DFT results

formula; case; method; remark; result
amorphous In-Zn-O with In:Zn = 1:1; "O atom (bonded to 2 In and 2 Zn; 3.21 Å from the defect) at interstitial H (charge -1; as a hydroxyl; nearest metals Zn at 2.5 Å, Zn at 2.6 Å, Zn at 2.7 Å, In at 2.8 Å and Zn at 3.0 Å)"; LAK on r²SCAN geometries; "such values missed their lab check; a learned potential made the glass; it may ionize in a larger cell; metals trap two of the electrons, and in HSE06 such forms are almost never as stable as charge +1; includes a lasting rearrangement of the glass"; quadrupole coupling C_Q of ¹⁷O 3.51 MHz
amorphous In-Zn-O with In:Zn = 5:1; O atom (bonded to 3 In and 1 Zn at 1.99 to 2.28 Å), undefected host, quenched structure no. 2; HSE06 on r²SCAN geometries; "such values missed their lab check; a learned potential made the glass"; quadrupole coupling C_Q of ¹⁷O -2.46 MHz
non-crystalline In–Ga–Zn oxide with [In]:[Ga]:[Zn] = 2:2:1; "O atom (bonded to 2 In and 2 Zn; 2.90 Å from the defect) at interstitial H (charge -1; as H on metal; nearest metals In at 1.7 Å, Ga at 2.5 Å, Ga at 2.6 Å, Zn at 3.2 Å and Ga at 3.3 Å)"; LAK on r²SCAN geometries; "such values missed their lab check; a learned potential made the glass; usually not the lowest form at this charge; includes a lasting rearrangement of the glass"; quadrupole coupling C_Q of ¹⁷O 0.99 MHz
amorphous In-Ga-O with In:Ga = 1:1; "O atom (bonded to 4 In; 3.72 Å from the defect) (the higher in coupling of 2 such) at interstitial H (charge -1; as a hydroxyl; nearest metals In at 2.7 Å, In at 2.7 Å, Ga at 2.9 Å, In at 3.0 Å and In at 3.0 Å)"; LAK on r²SCAN geometries; "such values missed their lab check; a learned potential made the glass; metals trap two of the electrons, and in HSE06 such forms are almost never as stable as charge +1"; quadrupole coupling C_Q of ¹⁷O -0.98 MHz
amorphous In-Ga-Zn oxide (In:Ga:Zn = 1:4:1); "O atom (bonded to 1 In and 2 Ga; 2.62 Å from the defect) at interstitial H (charge +1; as a hydroxyl; nearest metals Ga at 2.4 Å, Ga at 2.5 Å, Ga at 2.6 Å, Ga at 2.6 Å and In at 2.7 Å)"; LAK on r²SCAN geometries; "such values missed their lab check; a learned potential made the glass"; quadrupole coupling C_Q of ¹⁷O 4.77 MHz
a-InGaZnO4 (cooling rate 3 K/ps); "O atom (bonded to 2 In and 1 Ga; 2.73 Å from the defect) at an O vacancy holding one H (charge +1; as H on metal; the missing O was bonded to 1 In and 2 Ga; nearest metals Ga at 1.5 Å, Ga at 2.0 Å, In at 2.5 Å, In at 3.2 Å and Ga at 3.6 Å)"; HSE06 on r²SCAN geometries; "such values missed their lab check; a learned potential made the glass; includes a lasting rearrangement of the glass"; quadrupole coupling C_Q of ¹⁷O 5.50 MHz
non-crystalline In–Ga–Zn oxide with [In]:[Ga]:[Zn] = 5:1:6; O atom (bonded to 2 In and 2 Zn at 1.95 to 2.42 Å), undefected host, quenched structure no. 3; r2SCAN; "such values missed their lab check; a learned potential made the glass"; "quadrupole coupling C_Q of ¹⁷O 2.72 MHz; field-gradient asymmetry η 0.58"
amorphous Ga2O3; O atom (bonded to 3 Ga at 1.84 to 1.98 Å), undefected host, quenched structure no. 4; HSE06 on r²SCAN geometries; "such values missed their lab check; a learned potential made the glass"; quadrupole coupling C_Q of ¹⁷O 6.74 MHz
amorphous In-Zn-O with In:Zn = 1:3; "O atom (bonded to 4 Zn; 2.57 Å from the defect) at interstitial H (charge -1; as a hydroxyl; nearest metals Zn at 2.3 Å, Zn at 2.5 Å, Zn at 2.6 Å, In at 2.7 Å and Zn at 3.0 Å)"; LAK on r²SCAN geometries; "such values missed their lab check; a learned potential made the glass; it may ionize in a larger cell; metals trap two of the electrons, and in HSE06 such forms are almost never as stable as charge +1"; quadrupole coupling C_Q of ¹⁷O -2.85 MHz
non-crystalline In–Ga–Zn oxide with [In]:[Ga]:[Zn] = 3:1:1; "O atom (bonded to 1 In and 3 Zn; 3.84 Å from the defect) at interstitial H (charge -1; as a hydroxyl; nearest metals Zn at 2.3 Å, Zn at 2.4 Å, Ga at 2.5 Å, Ga at 2.6 Å and In at 2.6 Å)"; r2SCAN; "such values missed their lab check; a learned potential made the glass; it may ionize in a larger cell; metals trap two of the electrons, and in HSE06 such forms are almost never as stable as charge +1"; "quadrupole coupling C_Q of ¹⁷O 3.25 MHz; field-gradient asymmetry η 0.20"
non-crystalline In–Ga–Zn oxide with [In]:[Ga]:[Zn] = 1:2:1; O atom (bonded to 3 In and 1 Ga at 2.04 to 2.22 Å), undefected host, quenched structure no. 4; r2SCAN; "such values missed their lab check; a learned potential made the glass"; "quadrupole coupling C_Q of ¹⁷O 1.44 MHz; field-gradient asymmetry η 0.55"
amorphous In-Ga-Zn oxide (In:Ga:Zn = 2:1:1); "O atom (bonded to 1 In, 1 Ga and 1 Zn; 2.89 Å from the defect) at an O vacancy (charge 0; the missing O was bonded to 1 In, 1 Ga and 1 Zn; nearest metals Ga at 1.4 Å, In at 1.8 Å, Zn at 2.0 Å, In at 3.6 Å and In at 3.8 Å)"; LAK on r²SCAN geometries; "such values missed their lab check; a learned potential made the glass"; quadrupole coupling C_Q of ¹⁷O 5.39 MHz
amorphous In-Ga-Zn oxide (In:Ga:Zn = 1:1:4); "O atom (bonded to 2 Ga and 2 Zn; 3.95 Å from the defect) at interstitial H (charge -1; as a hydroxyl; nearest metals Ga at 2.5 Å, Zn at 2.6 Å, Zn at 2.6 Å, In at 2.6 Å and Zn at 2.7 Å)"; HSE06 on r²SCAN geometries; "such values missed their lab check; a learned potential made the glass; it may ionize in a larger cell; metals trap two of the electrons, and in HSE06 such forms are almost never as stable as charge +1"; quadrupole coupling C_Q of ¹⁷O 2.97 MHz
amorphous In-Ga-Zn oxide (In:Ga:Zn = 3:2:1); "O atom (bonded to 2 Ga and 1 Zn; 2.88 Å from the defect) at an O vacancy holding one H (charge -1; as H on metal; the missing O was bonded to 3 In and 1 Ga; nearest metals Ga at 2.0 Å, In at 2.3 Å, In at 2.3 Å, In at 2.8 Å and Zn at 3.5 Å)"; LAK on r²SCAN geometries; "such values missed their lab check; a learned potential made the glass; it may ionize in a larger cell; metals trap two of the electrons, and in HSE06 such forms are almost never as stable as charge +1; includes a lasting rearrangement of the glass; the sign means little, as η is near 1"; quadrupole coupling C_Q of ¹⁷O 3.25 MHz
amorphous In-Ga-Zn oxide (In:Ga:Zn = 1:1:2); "O atom (bonded to 3 In; 3.86 Å from the defect) at interstitial H (charge +1; as a hydroxyl; nearest metals Zn at 2.3 Å, In at 2.5 Å, Zn at 2.6 Å, In at 2.7 Å and Zn at 3.2 Å)"; HSE06 on r²SCAN geometries; "such values missed their lab check; a learned potential made the glass"; quadrupole coupling C_Q of ¹⁷O 5.67 MHz
non-crystalline In–Ga–Zn oxide with [In]:[Ga]:[Zn] = 3:1:2; "O atom (bonded to 3 In; 2.80 Å from the defect) at an O vacancy (charge 0; the missing O was bonded to 1 In, 1 Ga and 2 Zn; nearest metals Ga at 1.8 Å, Zn at 1.9 Å, Zn at 2.4 Å, In at 2.5 Å and In at 3.4 Å)"; HSE06 on r²SCAN geometries; "such values missed their lab check; a learned potential made the glass"; quadrupole coupling C_Q of ¹⁷O -5.24 MHz
amorphous In-Ga-Zn oxide (In:Ga:Zn = 5:1:3); O atom (bonded to 2 In and 1 Zn at 1.94 to 2.10 Å), defect-free, quenched sample 4; r²SCAN with semicore states; "such values missed their lab check; a learned potential made the glass"; quadrupole coupling C_Q of ¹⁷O 4.03 MHz
non-crystalline In–Ga–Zn oxide with [In]:[Ga]:[Zn] = 1:3:2; "O atom (bonded to 2 Ga and 1 Zn; 3.17 Å from the defect) at interstitial H (charge +1; as a hydroxyl; nearest metals Zn at 2.4 Å, Ga at 2.4 Å, In at 2.7 Å, Zn at 3.1 Å and In at 3.1 Å)"; HSE06 on r²SCAN geometries; "such values missed their lab check; a learned potential made the glass"; quadrupole coupling C_Q of ¹⁷O 5.35 MHz
amorphous In-Ga-Zn oxide (In:Ga:Zn = 1:3:6); "O atom (bonded to 1 In and 2 Zn; 2.55 Å from the defect) at an O vacancy holding one H (charge -1; as H on metal; the missing O was bonded to 1 In, 2 Ga and 1 Zn; nearest metals Ga at 1.7 Å, Ga at 1.7 Å, Zn at 1.9 Å, In at 2.6 Å and Ga at 3.2 Å)"; HSE06 on r²SCAN geometries; "such values missed their lab check; a learned potential made the glass; metals trap two of the electrons, and in HSE06 such forms are almost never as stable as charge +1"; quadrupole coupling C_Q of ¹⁷O -3.52 MHz
non-crystalline In–Ga–Zn oxide with [In]:[Ga]:[Zn] = 4:2:3; O atom (bonded to 2 In and 1 Zn at 1.89 to 2.07 Å), undefected host, quenched structure no. 3; HSE06 on r²SCAN geometries; "such values missed their lab check; a learned potential made the glass"; quadrupole coupling C_Q of ¹⁷O 5.53 MHz
non-crystalline In–Ga–Zn oxide with [In]:[Ga]:[Zn] = 10:1:1; "O atom (bonded to 3 In and 1 Zn; 3.51 Å from the defect) at an O vacancy holding one H (charge -1; as H on metal; the missing O was bonded to 4 In; nearest metals In at 1.7 Å, In at 1.9 Å, In at 2.2 Å, In at 3.1 Å and In at 3.7 Å)"; r2SCAN; "such values missed their lab check; a learned potential made the glass; it may ionize in a larger cell; metals trap two of the electrons, and in HSE06 such forms are almost never as stable as charge +1"; "quadrupole coupling C_Q of ¹⁷O 3.35 MHz; field-gradient asymmetry η 0.69"
amorphous In2O3; "O atom (bonded to 3 In; 3.13 Å from the defect) at interstitial H (charge -1; as a hydroxyl; nearest metals In at 2.9 Å, In at 2.9 Å, In at 2.9 Å, In at 3.0 Å and In at 3.0 Å)"; LAK on r²SCAN geometries; "such values missed their lab check; a learned potential made the glass; it may ionize in a larger cell; metals trap two of the electrons, and in HSE06 such forms are almost never as stable as charge +1; includes a lasting rearrangement of the glass"; quadrupole coupling C_Q of ¹⁷O 5.02 MHz
non-crystalline In–Ga–Zn oxide with [In]:[Ga]:[Zn] = 2:1:3; "O atom (bonded to 1 In and 3 Zn; 3.43 Å from the defect) at interstitial H (charge -1; as H on metal; nearest metals In at 1.7 Å, Ga at 2.6 Å, Zn at 2.7 Å, Ga at 2.8 Å and Zn at 3.1 Å)"; LAK on r²SCAN geometries; "such values missed their lab check; a learned potential made the glass; usually not the lowest form at this charge; includes a lasting rearrangement of the glass; the sign means little, as η is near 1"; quadrupole coupling C_Q of ¹⁷O 1.54 MHz
amorphous In-Ga-Zn oxide (In:Ga:Zn = 2:1:2); "O atom (bonded to 2 In, 1 Ga and 1 Zn; 2.58 Å from the defect) at an O vacancy holding two H (charge +2; as one H on metal and a hydroxyl; the missing O was bonded to 1 In, 1 Ga and 2 Zn; nearest metals Zn at 1.8 Å, Zn at 2.0 Å, Ga at 2.2 Å, In at 2.9 Å and Zn at 3.3 Å)"; HSE06 on r²SCAN geometries; "such values missed their lab check; a learned potential made the glass"; quadrupole coupling C_Q of ¹⁷O 2.42 MHz
amorphous In-Ga oxide (In:Ga = 2:1); "O atom (bonded to 2 In and 1 Ga; to 3 In and 1 Ga without the defect; 2.87 Å from the defect) at an O vacancy (charge +2; the missing O was bonded to 1 In and 2 Ga; nearest metals Ga at 2.1 Å, In at 2.4 Å, Ga at 2.6 Å, In at 3.3 Å and In at 3.3 Å)"; HSE06 on r²SCAN geometries; "such values missed their lab check; a learned potential made the glass"; quadrupole coupling C_Q of ¹⁷O -3.56 MHz
amorphous In-Ga-O with In:Ga = 1:5; "O atom (neighbours Ga at 1.86 Å (which has 4 O), Ga at 1.90 Å (4 O), In at 2.10 Å (5 O); 2.21 Å from the defect) at an O vacancy holding one H (charge +1; as H on metal; the missing O was bonded to 3 Ga; nearest metals Ga at 1.9 Å, Ga at 2.1 Å, Ga at 2.3 Å, In at 3.0 Å and Ga at 3.4 Å)"; LAK on r²SCAN geometries; "such values missed their lab check; a learned potential made the glass"; "quadrupole coupling C_Q of ¹⁷O 5.31 MHz; field-gradient asymmetry η 0.77"
amorphous In-Zn-O with In:Zn = 2:1; O atom (bonded to 2 In and 1 Zn at 1.90 to 2.15 Å), undefected host, quenched structure no. 2; LAK on r²SCAN geometries; "such values missed their lab check; a learned potential made the glass"; quadrupole coupling C_Q of ¹⁷O 4.44 MHz
non-crystalline In–Ga–Zn oxide with [In]:[Ga]:[Zn] = 4:1:1; "O atom (bonded to 2 In and 2 Zn; to 2 In, 1 Ga and 1 Zn without the defect; 3.09 Å from the defect) at interstitial H (charge -1; as H on metal; nearest metals In at 1.8 Å, In at 2.5 Å, In at 2.9 Å, Zn at 3.3 Å and Zn at 3.5 Å)"; LAK on r²SCAN geometries; "such values missed their lab check; a learned potential made the glass; usually not the lowest form at this charge; includes a lasting rearrangement of the glass"; quadrupole coupling C_Q of ¹⁷O -2.52 MHz
amorphous In-Zn-O with In:Zn = 1:5; "O atom (bonded to 4 Zn; 3.05 Å from the defect) at an O vacancy (charge +2; the missing O was bonded to 4 Zn; nearest metals Zn at 2.1 Å, Zn at 2.5 Å, Zn at 2.6 Å, Zn at 2.7 Å and Zn at 3.7 Å)"; HSE06 on r²SCAN geometries; "such values missed their lab check; a learned potential made the glass; includes a lasting rearrangement of the glass"; quadrupole coupling C_Q of ¹⁷O 2.00 MHz